Calculated properties

crystal; symmetry; system; theory; remark; net spin moment of the cell [μB]
Ir5Rh2Co7; P3m1, no. 156; substitutional Pt impurity at the Co site (Pt_Co) (site 6 of 7), Pt doping level: 14.3%; DFT-LDA; doubtful; 0.001